Calculated properties

- tetragonal Fe1 Ga2 Mn1 (100) surface (#123): r2SCAN surface formation energy 1.48 J/m^2
- rhombohedral O1 P1 Y1 Zn1 (0001) surface (#166): r²SCAN+rVV10 surface formation energy 0.72 J/m^2
- AsTeSe4 (C2/m), (100) surface: r²SCAN+rVV10 surface formation energy 0.19 J/m^2
- orthorhombic Ba1 Ge2 Ru2 (101) surface (#70): r2SCAN surface formation energy 1.20 J/m^2
- Ba2PdGa7 (P4mm), (113) surface: r2SCAN surface formation energy 0.81 J/m^2
- monoclinic Ba1 S4 Sn3 (110) surface (#6): r²SCAN+rVV10 surface formation energy 0.47 J/m^2
- orthorhombic Ge3 Ni4 Sn1 (121) surface (#44), treated as non-magnetic: r2SCAN surface formation energy 1.18 J/m^2
- Li2IrIn8 (P4/mmm), (001) surface: r2SCAN surface formation energy 0.52 J/m^2
- Ba4In2Te2Se5 (P4/mbm), (201) surface: r²SCAN+rVV10 surface formation energy 0.61 J/m^2
- triclinic Cd3 Cs2 K2 O5 (010) surface (#2): r2SCAN surface formation energy 0.32 J/m^2
- CaFeF5 (P21/c), (10-4) surface: r2SCAN surface formation energy 0.52 J/m^2
- Zn2NI (Pnma), (100) surface: r²SCAN+rVV10 (remark: perhaps lowered by a distortion) surface formation energy 0.90 J/m^2
- tetragonal Co1 La4 (503) surface (#141), treated as non-magnetic: r²SCAN+rVV10 surface formation energy 0.94 J/m^2
- tetragonal Ga2 Mg1 Y2 (310) surface (#127): PBEsol surface formation energy 1.30 J/m^2
- NaInSi2O6 (C2/c), (11-1) surface: r²SCAN+rVV10 surface formation energy 1.11 J/m^2
- Sr5Sn2P6 (Pbam), (010) surface: r²SCAN+rVV10 surface formation energy 0.83 J/m^2
- tetragonal Cu1 La2 Sb4 (110) surface (#115): r²SCAN+rVV10 surface formation energy 1.00 J/m^2
- InAsSe (Pnma), (001) surface: r²SCAN+rVV10 surface formation energy 0.19 J/m^2
- orthorhombic Be1 C1 Nb3 (010) surface (#63): r2SCAN surface formation energy 2.83 J/m^2
- monoclinic Al2 Mg1 O4 (010) surface (#11): r2SCAN surface formation energy 1.13 J/m^2 [experiment: Al2 Mg1 O4 (spinel, Fd-3m): mean surface energy 1.8 J/m² (surface enthalpy, average over faces, derived indirectly, oxide melt solution calorimetry)]
- Cu2In2Se3S (C2), (110) surface: r²SCAN+rVV10 surface formation energy 0.58 J/m^2
- cubic Pt7 Ru1 (331) surface (#225): r2SCAN surface formation energy 2.00 J/m^2
- monoclinic Bi1 In1 Sn4 (112) surface (#12): r2SCAN (remark: perhaps lowered by a distortion) surface formation energy 0.24 J/m^2
- GeSiTe3 (P-31m), (0001) surface: r²SCAN+rVV10 surface formation energy 0.17 J/m^2